{"compound": "CuAg5", "space_group": "Cmmm, #65", "system": "biaxially strained by +3% in the (001) plane", "method": "SevenNet-l3i5 (machine-learned potential)", "energy relative to the unstrained cell [meV/atom]": 5.184, "mean in-plane stress, positive in tension [GPa]": 1.361}
{"compound": "2H-germanium carbide", "system": "biaxially strained by -2.25% in the (0001) plane", "method": "LDA", "energy relative to the unstrained cell [meV/atom]": 20.50, "mean in-plane stress, positive in tension [GPa]": -12.85}
{"compound": "TaPt2Ni", "space_group": "I4/mmm, #139", "system": "+1% uniaxial strain parallel to [001]", "method": "MACE-MPA-0 (machine-learned potential)", "energy relative to the unstrained cell [meV/atom]": 1.140, "uniaxial stress, positive in tension [GPa]": 2.481}
{"compound": "MgCdSn4O6", "space_group": "Pm", "system": "-1% biaxial strain in the (001) plane", "method": "rev-vdW-DF2", "energy relative to the unstrained cell [meV/atom]": 0.631, "mean in-plane stress, positive in tension [GPa]": -0.422}
{"compound": "anti-CdI2-type Ti2O", "space_group": "P-3m1", "system": "+2.25% shear strain between [0001] and [1-100]", "method": "PET-MAD-S 1.6 (machine-learned potential)", "energy relative to the unstrained cell [meV/atom]": 2.319, "shear stress [GPa]": 2.579}
{"compound": "K6Fe2O5", "space_group": "Cm, #8", "system": "-0.8% uniaxial strain parallel to [001]", "method": "SevenNet-l3i5 (machine-learned potential)", "energy relative to the unstrained cell [meV/atom]": 0.119, "uniaxial stress, positive in tension [GPa]": -0.225}
{"compound": "Ga2Al4N3As3", "space_group": "P3m1, #156", "system": "-1.6% uniaxial strain parallel to [1-100]", "method": "PET-OMAD-S (machine-learned potential)", "energy relative to the unstrained cell [meV/atom]": 0.811, "uniaxial stress, positive in tension [GPa]": -1.214}
{"compound": "C9H5N", "space_group": "P-1, #2", "system": "biaxially strained by +3% in the (010) plane", "method": "r2SCAN+D3(BJ)", "energy relative to the unstrained cell [meV/atom]": 2.265, "mean in-plane stress, positive in tension [GPa]": 1.054}